DFT results

crystal & space group & case & theory & remark & result \\
\hline
amorphous phase of InGaZnO₄ (3 K/ps quench) & - & Zn atom (bonded to 4 O; to 5 O without the defect; 2.57 Å from the defect) at interstitial H (charge -1; as a hydroxyl; nearest metals Ga at 2.3 Å, Zn at 2.5 Å, Zn at 2.6 Å, In at 3.0 Å and Zn at 3.1 Å) & LAK on r2SCAN geometries & such values missed their lab check; a learned potential made the glass; it may ionize in a larger cell; metals trap two of the electrons, and in HSE06 such forms are almost never as stable as charge +1 & ⁶⁷Zn quadrupolar coupling constant C_Q 20.5 MHz \\
amorphous indium zinc oxide with an atomic In:Zn ratio of 1:2 & - & In atom (neighbours O at 2.05, 2.11, 2.15, 2.17 and 2.21 Å; nearest metal Zn at 2.99 Å; 2.37 Å from the defect) at an O vacancy (charge +2; the missing O was bonded to 3 In and 2 Zn; nearest metals Zn at 2.2 Å, In at 2.4 Å, In at 2.4 Å, Zn at 2.4 Å and In at 2.6 Å) & HSE06 on r2SCAN geometries & such values missed their lab check, which had only other elements; a learned potential made the glass; the sign means little, as η is near 1 & ¹¹⁵In quadrupolar coupling constant C_Q 242 MHz; quadrupole asymmetry parameter η 1 \\
fluorine–calcium neutral-atom pair in isolation & - & pair energy minus the sum of the isolated-atom energies, lowest state found & scalar-relativistic LDA & not checked against measurements & pair interaction energy at an interatomic distance of 0.125 Å 9144.6 eV; pair interaction energy at an interatomic distance of 0.15 Å 6713.6 eV; pair interaction energy at an interatomic distance of 0.2 Å 3912.5 eV; pair interaction energy at an interatomic distance of 0.25 Å 2445.7 eV; pair interaction energy at an interatomic distance of 0.3 Å 1624.4 eV; pair interaction energy at an interatomic distance of 0.35 Å 1139.5 eV \\
cubic Sc2O3 & Ia-3 & N on O's site, in its lowest form at each charge & DD-r2SCAN & the supercell may bias an open shell's anisotropy; not checked against measurements & biaxial strain coefficient of the defect formation energy ((001) plane, tensile positive), lowest value over all orientations, charge state +2, Fermi energy at the valence-band edge -138 meV/%; largest (most positive) strain derivative of the formation energy among defect orientations, (001) biaxial tension, charge state +2, Fermi level at the valence band maximum 54 meV/%; lowest slope of formation energy vs. tensile strain among defect orientations, uniaxial stress along [110], charge +2, Fermi level at the valence band maximum -67 meV/%; max ∂E_form/∂ε for [110] uniaxial stress, tension positive, maximum taken over orientations, charge state q = +2, εF = VBM 57 meV/% \\
AlN (aluminum nitride) & - & Li–H defect pair (Li(Al)–Hᵢ), ground-state configuration in each charge state & hybrid DFT (HSE06) & the spin is unsure; not checked against measurements & trace of the relaxation volume tensor for q = +1, EF at the VBM 6.7 Å^3; defect relaxation volume in charge state +1 at EF = E_CBM 13.7 Å^3; dE_f/dε_∥ ((001) biaxial strain, tension positive, charge state +1, EF = E_VBM) -16 meV/%; lowest slope of formation energy vs. tensile strain among defect orientations, uniaxial stress along [100], charge +1, Fermi level at the valence band maximum -9 meV/%; max ∂E_form/∂ε for [100] uniaxial stress, tension positive, maximum taken over orientations, charge state q = +1, εF = VBM -4 meV/% \\
Si₄O₅N₂ on (001) silicon & - & O atom (bonded to 2 Si at 1.61 to 1.63 Å with an angle of 126°; 3.3 Å from the defect's centre; 5.4 Å into the amorphous Si4O5N2 from the interface) at a Si dangling bond (backed by two N and one O) with added F (charge 0; 2.4 Å into the amorphous Si4O5N2 from the interface) in a stack & r2SCAN ΔSCF on HSE06 geometries & atoms' shifts narrowly missed their lab check; one small model of the interface & defect-induced shift in the O 1s binding energy of the same atom -0.10 eV \\
Ru(0001) with 4.0 O per nm² on its terrace & - & etch step *RuO + *O → RuO2(g) (the Ru is an adatom, and takes O from the terrace), 1.01 nm² cell & r2SCAN+rVV10 & not checked against measurements & reaction energy excluding product desorption 0.15 eV \\
isolated slab of 6 cation layers cleaved from bulk brookite TiO₂ parallel to (100) & - & 3 adsorbed HF per face per 28 Å² surface unit cell, indices based on a 9.2 × 5.4 × 5.1 Å unit cell & one-shot HSE06 on r2SCAN+rVV10 orbitals and geometries & not checked against measurements; some molecules are loosely bound and turn easily; sensitive to the arrangement of H; one-shot gaps come out too wide in this compound; the k-mesh can miss a band edge & χ (mean of both faces) 4.30 eV; computed E_gap (counting any surface states) 4.47 eV \\
amorphous In-Ga-Zn oxide (In:Ga:Zn = 1:1:4) & - & O atom (bonded to 1 Ga and 2 Zn; 2.07 Å from the defect) at interstitial H (charge +1; as a hydroxyl; nearest metals Zn at 2.3 Å, Zn at 2.5 Å, Zn at 2.5 Å, In at 2.6 Å and Ga at 2.7 Å) & DFT (r2SCAN) & not checked against measurements; a learned potential made the glass; without the cell's charged background, about 0.2 eV higher per unit of positive charge; with the core hole its sign may differ & initial-state O 1s core-level binding energy shift relative to the O average in the defect-free film -0.08 eV; O 1s binding energy shift without final-state effects, relative to the same atom in the absence of the defect 0.05 eV \\
a free-standing (001) film of 6 cation layers cut from tetragonal (P42/nmc) HfO2 & - & indexed on a 3.6 × 3.6 × 5.2 Å cell, with 2 × (O replaced by 2 F) on each face per 25 Å² cell & r2SCAN+rVV10 & not checked against measurements; it may have no barrier to the lower form; only metastable & average metal–fluorine bond distance for surface F bonded to 2 cations 2.09 Å; mean Bader charge qB of μ_2-F at the surface -0.74 e; average metal–oxygen bond distance for surface O bonded to 2 cations 1.93 Å; mean Bader charge qB of μ_2-O at the surface -1.15 e \\
fragmentation of adsorbed SiICH₂CHCH₂ into CH₂CHCH₂ and SiI adspecies on Si-terminated CoSi₂(111) & - & - & rev-vdW-DF2 & not checked against measurements & reaction energy at infinite separation of the adsorbed species 0.05 eV \\
ZnO & P63mc & I1 stacking fault on (0001), with 2×10²⁰ free holes per cm³ & LDA on r2SCAN geometries & not checked against measurements & fault energy per unit area 25.7 mJ/m² \\
Ge (germanium) & - & Cl interstitial migration, path: the lowest for long-range travel, charge +1 & hybrid DFT (HSE06) & a rival form or path lies close; the same calculation in r2SCAN missed its lab check & ΔVm (> 0 if the migration barrier rises under compression) 3.3 Å^3; minimum ∂Em/∂ε_biax over orientations, (001) plane, tensile strain positive -41 meV/%; strain derivative of the migration barrier for biaxial strain in the (001) plane (tensile positive), maximum over orientations 24 meV/%; smallest signed change in migration barrier per unit tensile strain over all orientations, uniaxial stress along [110] -61 meV/%; upper limit over orientations of the slope of hopping barrier versus tensile strain, uniaxial loading along [110] 37 meV/% \\
beta-silicon nitride & - & interstitial S (Sᵢ), at the energy minimum of the migration path & DFT (PBEsol) & a rival form or path lies close; not checked against measurements & lowest principal value of the defect elastic dipole, q = -2, Fermi energy at the valence-band maximum (expansion positive) 1.3 eV; intermediate principal value of the elastic dipole tensor (positive = expansive) for charge state -2, Fermi level at the VBM 1.3 eV; largest eigenvalue of the defect force-dipole tensor at charge -2, with the Fermi level at the valence band edge (positive when the defect expands the lattice) 8.7 eV \\
low-cristobalite SiO₂(101) with 4.9 single silanol groups per square nanometre & - & reaction O-H* + Si(nPr)(OMe)3 → O-Si(OMe)3* + C3H8 (first ligand exchange), A = 1.63 nm² per surface cell & ωB97M-V//r2SCAN+rVV10 & not checked against measurements & binding energy before reaction (negative if bound) -1.16 eV; ΔE_rxn from the separated reactants to the separated products -1.96 eV; reaction energy from separated reactants to separated products, best site found -2.10 eV; reaction energy to the adsorbed product state, referenced to the separated reactants, before desorption -2.11 eV; desorption energy E_des (gaseous product) 0.15 eV \\
a-In–Ga–Zn–O with cation ratio In:Ga:Zn = 10:1:1 & - & In atom (neighbours O at 2.11, 2.12, 2.22, 2.35 and 2.37 Å; H at 1.94 Å; nearest metal In at 3.29 Å; 1.94 Å from the defect) at an O vacancy holding one H (charge +1; as H on metal; the missing O was bonded to 3 In; nearest metals In at 1.9 Å, In at 2.2 Å, In at 2.8 Å, In at 3.3 Å and In at 3.6 Å) & HSE06 ΔSCF on r2SCAN geometries & not checked against measurements; a learned potential made the glass; without the cell's charged background, about 0.2 eV higher per unit of positive charge & In 3d binding energy relative to the average for indium in the defect-free film 0.24 eV \\